DFT results

* AgScSrTe3 (Cmcm): HSE06 volume 29.2 Å³/atom
* Ru2CeP2 (I4/mmm), neutral Ru monovacancy, supercell size: 25 atoms, reference: pure elements: MACE-MPA-0 (machine-learned potential) formation energy 1.55 eV
* (100)-oriented ordered AlP0.8Sb0.2 surface (I-4), 13.3 Å thick film: HISS+SOC electron affinity 4.20 eV
* YScO3 (Pnma), (001) surface, 8.1 Å film: HSE06 surface energy 1.44 J/m2
* In6TeS2Se3, Cl substituting for Se (site 1 of 3) in a sheet, 11.1% Cl: HSE06 calculated gap between filled and empty levels 0.000 eV
* (010)-oriented BiCaO3 surface (P21/c), 6.0 Å thick film: PBEsol surface energy 0.79 J/m2
* half-Heusler NiTmSb, neutral Sb-on-Ni antisite defect, calculated in a cell of 24 atoms: PBEsol+DMFT largest lasting moment of a d shell in the paramagnet 0.032 μB, largest instantaneous moment of a d shell 0.945 μB
* 4H-AgI, two-dimensional crystal, number of layers: 3: rVV10 calculated band gap 1.38 eV; vs expt.: bulk AgI (wurtzite, P63mc): band gap = 2.8 eV (300 K)
* Fe (Fm-3m), Li substituting for Fe, 1 in 27: HSE12s (remark: doubtful: the cells may be in different spin or electronic states, so their differences needn't come from the stated change) net spin moment of the cell 84 μB
* Zr3C2 (R-3m), neutral Zr monovacancy (6-fold site), calculated in a cell of 35 atoms: PBEsol density of states within about 0.4 eV of the Fermi level 0.607 states/eV per atom
* Mo4S5Se2Te (Pm), two-dimensional crystal, layer number N = 1: HISS calculated smallest direct gap 2.167 eV, hole mass (harmonic mean over directions) 0.516 m_e
* AuZrHf2N (P4/mmm): MS2 (remark: doubtful: it includes the strain energy of another functional's geometry) energy of mixing from Hf3AuN and Zr3AuN in the Pm-3m structure 0.705 meV/atom
* (001)-oriented ordered Sn0.4Ge0.2Si0.4 surface (C2/m), H-terminated 11.5 Å slab: LDA ionization energy 4.37 eV
* Al2Pt3Ni3 (Fmmm): r2SCAN formation energy -0.64 eV/atom
* FeCo2Ni2 (R3m), (11-20) surface, 6.1 Å film: r2SCAN surface energy 2.39 J/m2
* PtRh3 (I4/mmm), neutral Rh monovacancy (site 1 of 2), 32-atom host supercell, Pt-rich regime: r2SCAN formation energy 1.65 eV
* Sn7Si5 (Pm), neutral Sn vacancy (site 7 of 7), 24-atom cell, Si-rich: TM (remark: doubtful: it includes the strain energy of another functional's geometry) formation energy 2.79 eV
* SnPd4Y2 (R-3m): WC density of states within about 0.2 eV of the Fermi level 0.473 states/eV per atom
* (11-20)-oriented Sc5C surface (R-3m), 4.9 Å thick film: PBEsol work function 3.16 eV
* NiPtBi2 (P-3m1), (10-10) surface, 11.1 Å film: PET-OMat-S (machine-learned potential) surface energy 0.65 J/m2
* ordered Ta0.5Nb0.5W3 (Cmmm), neutral W monovacancy (site 1 of 3), calculated in a cell of 32 atoms: PBEsol density of states within about 0.4 eV of the Fermi level 0.532 states/eV per atom
* Ni2ZrMg, (110)-oriented slab, thickness ~9 Å, In replacing the outermost Mg atoms: TASK work function 3.62 eV
* In3ZnAsSe4 (P1), Hf incorporated on the In sublattice (site 2 of 3), 1/12 substitution: HSE06 (remark: doubtful: the moment doesn't fit the electron count, so bands are partly filled on this k-mesh) calculated widest gap near the Fermi level 1.725 eV, calculated gap between filled and empty levels 0.000 eV, net spin moment of the cell 0.750 μB, largest spin moment on one atom 0.308 μB
* RhCu2In (I-4m2), neutral In-on-Rh antisite, 32-atom cell, from the pure elements: HSE06 (remark: doubtful: it includes the strain energy of another functional's geometry) formation energy 1.75 eV
* Al4PdRu3 (Pmmm): HSE06 density of states within about 0.4 eV of the Fermi level 0.270 states/eV per atom
* (001)-oriented Al2Pt8Rh surface (C2/m), 5.9 Å thick film: r2SCAN+SOC work function 4.83 eV
* Zr5TiZn6 (Cmmm): BEEF-vdW density of states within about 0.4 eV of the Fermi level 0.589 states/eV per atom
* (11-20)-oriented TaCaN2 surface (R-3m), 9.4 Å thick film: PBEsol surface energy 2.05 J/m2
* Y2BaS3 (P-3m1), Br incorporated on the S sublattice (next to 3 Ba and 3 Y), with 16.7% bromine: BEEF-vdW density of states within about 0.4 eV of the Fermi level 0.462 states/eV per atom
* ZnO2 (Pa-3), (001) surface, 7.3 Å film: HSE06 ionization energy 6.08 eV
* (100)-oriented NbRbCs2OF5 surface (I4mm), 9.9 Å thick film: AM05 calculated band gap 0.00 eV
* (001)-oriented RuAsTe surface (P21/c), 14.7 Å thick film: LDA (remark: doubtful: it includes the strain energy of another functional's geometry) surface energy 1.30 J/m2